Calculated properties

Q: What does DFT-r2SCAN give for Ga2GeSe (P-4m2) (carriers: holes, per-atom: 0.1) (remark: the doped crystal may be unstable)?
A: The superconducting T$_{c}$ at 0.1 holes/atom (r2SCAN) is 3.1 K, the r2SCAN superconducting transition temperature from anisotropic theory with 0.1 holes per atom is 3.1 K, the electron-phonon coupling strength calculated with r2SCAN at a hole concentration of 0.1 per atom is 0.65 and the logarithmic average phonon frequency ω$_{log}$ at 0.1 holes per atom in r2SCAN is 10.4 meV.

Task: estimate the DFT-r2SCAN result for K$_{2}$SiAs$_{2}$ (Ibam) (carriers: holes, per-atom: 0.1).
Answer: superconducting T$_{c}$ at 0.1 holes/atom (r2SCAN) 0.0 K, r2SCAN superconducting transition temperature from anisotropic theory with 0.1 holes per atom 0.0 K, electron-phonon coupling strength calculated with r2SCAN at a hole concentration of 0.1 per atom 0.080 and logarithmic average phonon frequency ω$_{log}$ at 0.1 holes per atom in r2SCAN 16.4 meV

Task: estimate the DFT-r2SCAN result for diamond cubic silicon (Fd$\bar{3}$m) (carriers: holes, per-atom: 0.1).
Answer: superconducting T$_{c}$ at 0.1 holes/atom (r2SCAN) 0.5 K, r2SCAN superconducting transition temperature from anisotropic theory with 0.1 holes per atom 0.5 K, electron-phonon coupling strength calculated with r2SCAN at a hole concentration of 0.1 per atom 0.35 and logarithmic average phonon frequency ω$_{log}$ at 0.1 holes per atom in r2SCAN 32.1 meV
In the lab, Si (Fd-3m) shows a superconducting temperature of 0.35 K (heavily boron-doped layer, 6e20 B per cm3, gas immersion laser doping, approximate).

Q: What does DFT-r2SCAN give for BaMg$_{5}$P$_{4}$ (P$\bar{3}$m1) (carriers: holes, per-atom: 0.1)?
A: The superconducting T$_{c}$ at 0.1 holes/atom (r2SCAN) is 0.0 K, the r2SCAN superconducting transition temperature from anisotropic theory with 0.1 holes per atom is 0.0 K, the electron-phonon coupling strength calculated with r2SCAN at a hole concentration of 0.1 per atom is 0.28 and the logarithmic average phonon frequency ω$_{log}$ at 0.1 holes per atom in r2SCAN is 17.2 meV.

Task: estimate the DFT-r2SCAN result for Hg3SeS2 (C2) (carriers: holes, per-atom: 0.1).
Answer: superconducting T$_{c}$ at 0.1 holes/atom (r2SCAN) 0.0 K, r2SCAN superconducting transition temperature from anisotropic theory with 0.1 holes per atom 0.0 K, electron-phonon coupling strength calculated with r2SCAN at a hole concentration of 0.1 per atom 0.31 and logarithmic average phonon frequency ω$_{log}$ at 0.1 holes per atom in r2SCAN 6.7 meV

Q: What does DFT-r2SCAN give for BiGeTe3 (R-3) (carriers: holes, per-atom: 0.1)?
A: The superconducting T$_{c}$ at 0.1 holes/atom (r2SCAN) is 0.0 K, the r2SCAN superconducting transition temperature from anisotropic theory with 0.1 holes per atom is 0.0 K, the electron-phonon coupling strength calculated with r2SCAN at a hole concentration of 0.1 per atom is 0.24 and the logarithmic average phonon frequency ω$_{log}$ at 0.1 holes per atom in r2SCAN is 6.4 meV.

Q: What does DFT-r2SCAN give for Ag2SiTe2Se (Cmc21) (carriers: holes, per-atom: 0.1)?
A: The superconducting T$_{c}$ at 0.1 holes/atom (r2SCAN) is 1.2 K, the r2SCAN superconducting transition temperature from anisotropic theory with 0.1 holes per atom is 1.3 K, the electron-phonon coupling strength calculated with r2SCAN at a hole concentration of 0.1 per atom is 0.62 and the logarithmic average phonon frequency ω$_{log}$ at 0.1 holes per atom in r2SCAN is 4.9 meV.

Q: What does DFT-r2SCAN give for AgGeSiP3 (Cc) (carriers: holes, per-atom: 0.1)?
A: The superconducting T$_{c}$ at 0.1 holes/atom (r2SCAN) is 0.0 K, the r2SCAN superconducting transition temperature from anisotropic theory with 0.1 holes per atom is 0.1 K, the electron-phonon coupling strength calculated with r2SCAN at a hole concentration of 0.1 per atom is 0.31 and the logarithmic average phonon frequency ω$_{log}$ at 0.1 holes per atom in r2SCAN is 14.7 meV.